Computed values

- AlCoIrTa (space group R3m, rhombohedral), Zn on the Al site (Zn_Al), sublattice concentration 1/8: MACE-MPA-0 (machine-learned potential) substitution energy 0.56 eV
- MoAl5 (space group C2/c), Si substituting for Mo, 1 in 6: LDA (remark: doubtful: it includes the strain energy of another functional's geometry) substitution energy 3.14 eV
- CuHfZr2 (space group P4/mmm, tetragonal): HSE12s density of states within about 0.4 eV of the Fermi energy 0.743 states/eV per atom
- HfIr9Sc2 (space group P4/mmm, tetragonal), neutral vacant Sc site (Va_Sc), simulation box of 24 atoms: TM density of states within about 0.4 eV of the Fermi energy 0.881 states/eV per atom
- HoPd2Si2 (space group I4/mmm): HSE12 density of states within about 0.2 eV of the Fermi energy 0.350 states/eV per atom, spin polarization near the Fermi level -6.19 %, highest spin magnetic moment among all atomic sites 4.045 Bohr magnetons; vs experiment: ordered moment = 7.7 μB (for Ho)
- MoO8WZr (space group P3m1, trigonal): rev-vdW-DF2 volume per atom 16.3 Å^3/atom
- Cu4MgP2 (001) surface (space group P42/mnm, tetragonal), 9.3 Å slab: PBEsol surface energy σ 1.11 J m-2
- Au2IrMg3 (110) surface (space group P4/mmm, tetragonal), 13.4 Å slab: r2SCAN density of states within about 0.2 eV of the Fermi energy 0.352 states/eV per atom